Calculated properties

atomic carbon adsorbed on rhodium (111) with CO preadsorbed at 9.9 per nm², surface cell area 1.01 nm² by rev-vdW-DF2 → nearest-neighbour C_ads–Rh_surf distance 1.89 Å